Simulation summary

Formula; Case; Theory; Remark; Thickness coupling coefficient kt² [%]
Y-doped wurtzite Al0.75Sc0.25N with Y on 8.33% of cation sites; (0001) film, equibiaxial strain +2%, one SQS realization, cell contents Al32Sc12Y4N48; r2SCAN+rVV10; this method missed its lab check; 25.6
wurtzite Al0.67Sc0.33N with La on 16.7% of the cation sites; (0001) film at +2% biaxial strain, one quasi-random Al24Sc16La8N48 cell; DFT (PBEsol); the same calculation in r2SCAN+rVV10 missed its lab check; 21.0
wurtzite Al0.67Sc0.33N with Be on 6.25% of the cation sites and compensating vacancies on 2.08% of the N sites; stress-free, one quasi-random Al29Sc16Be3N47 cell; DFT (r2SCAN); the same calculation in r2SCAN+rVV10 missed its lab check; 19.9
cation-deficient wurtzite AlN with 2.08% of cation sites vacant to compensate Hf on 6.25% of cation sites; cell and ions relaxed to zero stress, single Al44Hf3N48 SQS cell; DFT (PBEsol); the same calculation in r2SCAN+rVV10 missed its lab check; 10.2
wurtzite AlN alloyed with Mg at 4.17% of the metal sites and O at 4.17% of the non-metal sites; cell and ions relaxed to zero stress, single Al46Mg2N46O2 SQS cell; DFT (PBEsol); the same calculation in r2SCAN+rVV10 missed its lab check; 8.3
w-Al0.67Sc0.33N with 2.08% of the anion sites occupied by C and 2.08% by O; cell and ions relaxed to zero stress, single Al32Sc16CN46O SQS cell; DFT (r2SCAN); the same calculation in r2SCAN+rVV10 missed its lab check; 18.8
wurtzite GaN with 8.33% Mg and 8.33% Zr on the cation sublattice; (0001) film, equibiaxial strain +2%, one SQS realization, cell contents Ga40Mg4Zr4N48; DFT-LDA; not checked against measurements; 7.4
wurtzite GaN with In on 16.7% of the cation sites; (0001) film at 0% biaxial strain, one quasi-random Ga40In8N48 cell; r2SCAN+rVV10; not checked against measurements; 2.2
Nd-doped wurtzite AlN with Nd on 33.3% of cation sites; cell and ions relaxed to zero stress, single Al32Nd16N48 SQS cell; DFT-LDA; the same calculation in r2SCAN+rVV10 missed its lab check; 8.1
cation-deficient wurtzite ZnO with 2.08% of cation sites vacant to compensate Hf on 2.08% of cation sites; cell and ions relaxed to zero stress, single Zn46HfO48 SQS cell; DFT-LDA; not checked against measurements; 10.5
Mg-doped wurtzite ZnO with Mg on 8.33% of cation sites; cell and ions relaxed to zero stress, single Zn44Mg4O48 SQS cell; DFT-LDA; not checked against measurements; 8.4
w-Al0.75Sc0.25N with 4.17% of the anion sites occupied by C and 4.17% by O; cell and ions relaxed to zero stress, single Al36Sc12C2N44O2 SQS cell; DFT (PBEsol); the same calculation in r2SCAN+rVV10 missed its lab check; 20.2
wurtzite GaN with 4.17% Sr and 4.17% Si on the cation sublattice; cell and ions relaxed to zero stress, single Ga44Sr2Si2N48 SQS cell; DFT-LDA; not checked against measurements; 1.7
Ga-doped wurtzite Al0.75Sc0.25N with Ga on 33.3% of cation sites; cell and ions relaxed to zero stress, single Al20Ga16Sc12N48 SQS cell; DFT-LDA; the same calculation in r2SCAN+rVV10 missed its lab check; 12.1
wurtzite AlN with Sc on 29.2% of the cation sites; stress-free, one quasi-random Al34Sc14N48 cell; r2SCAN+rVV10; this method missed its lab check; 17.4
wurtzite Al0.75Sc0.25N with 8.33% Ca and 8.33% Hf on the cation sublattice; cell and ions relaxed to zero stress, single Al28Sc12Hf4Ca4N48 SQS cell; DFT (PBEsol); the same calculation in r2SCAN+rVV10 missed its lab check; 26.4
Sc-doped wurtzite GaN with Sc on 58.3% of cation sites; cell and ions relaxed to zero stress, single Sc28Ga20N48 SQS cell; DFT (r2SCAN); not checked against measurements; 41.0
B-doped wurtzite GaN with B on 4.17% of cation sites; (0001) film, equibiaxial strain -1%, one SQS realization, cell contents Ga46B2N48; DFT (PBEsol); not checked against measurements; 0.9
Sc-doped wurtzite GaN with Sc on 8.33% of cation sites; (0001) film, equibiaxial strain +2%, one SQS realization, cell contents Ga44Sc4N48; DFT-LDA; not checked against measurements; 5.4
Sc-doped wurtzite AlN with Sc on 16.7% of cation sites; (0001) film, equibiaxial strain +2%, one SQS realization, cell contents Al40Sc8N48; DFT (PBEsol); the same calculation in r2SCAN+rVV10 missed its lab check; 24.1
B-doped wurtzite AlN with B on 8.33% of cation sites; (0001) film, equibiaxial strain +2%, one SQS realization, cell contents Al44B4N48; DFT (r2SCAN); the same calculation in r2SCAN+rVV10 missed its lab check; 10.0
wurtzite AlN with Sc on 25% of the cation sites, with the dopants filling adjacent basal planes in turn; stress-free, Al36Sc12N48 cell; r2SCAN+rVV10; this method missed its lab check; 6.5
wurtzite AlN with Sr on 8.33% of the cation sites and Ti on 8.33% of the cation sites; stress-free, one quasi-random Al40Sr4Ti4N48 cell; DFT-LDA; the same calculation in r2SCAN+rVV10 missed its lab check; 8.0
wurtzite GaN with 8.33% Zn and 8.33% Si on the cation sublattice; cell and ions relaxed to zero stress, single Ga40Zn4Si4N48 SQS cell; DFT (r2SCAN); not checked against measurements; 1.2
wurtzite Al0.67Sc0.33N alloyed with Mg at 2.08% of the metal sites and O at 2.08% of the non-metal sites; cell and ions relaxed to zero stress, single Al31Sc16MgN47O SQS cell; DFT-LDA; the same calculation in r2SCAN+rVV10 missed its lab check; 29.6
B-doped wurtzite GaN with B on 25% of cation sites; cell and ions relaxed to zero stress, single Ga36B12N48 SQS cell; DFT-LDA; not checked against measurements; 0.0
wurtzite GaN with 16.7% Zn and 16.7% Si on the cation sublattice; (0001) film, equibiaxial strain -2%, one SQS realization, cell contents Ga32Zn8Si8N48; DFT (r2SCAN); not checked against measurements; 0.5
wurtzite GaN with Zn on 12.5% of the cation sites and Hf on 12.5% of the cation sites; stress-free, one quasi-random Ga36Zn6Hf6N48 cell; r2SCAN+rVV10; not checked against measurements; 6.0
wurtzite GaN with Zn on 16.7% of the cation sites and Hf on 16.7% of the cation sites; (0001) film at -2% biaxial strain, one quasi-random Ga32Zn8Hf8N48 cell; DFT (PBEsol); not checked against measurements; 2.3
wurtzite Al0.67Sc0.33N alloyed with Be at 4.17% of the metal sites and O at 4.17% of the non-metal sites; cell and ions relaxed to zero stress, single Al30Sc16Be2N46O2 SQS cell; DFT (r2SCAN); the same calculation in r2SCAN+rVV10 missed its lab check; 20.5
wurtzite AlN with 16.7% Mg and 8.33% Ta on the cation sublattice; (0001) film, equibiaxial strain +2%, one SQS realization, cell contents Al36Mg8Ta4N48; DFT (r2SCAN); the same calculation in r2SCAN+rVV10 missed its lab check; 19.1
Sc-doped wurtzite AlN with Sc on 27.1% of cation sites; (0001) film, equibiaxial strain -1%, one SQS realization, cell contents Al35Sc13N48; DFT-LDA; the same calculation in r2SCAN+rVV10 missed its lab check; 14.6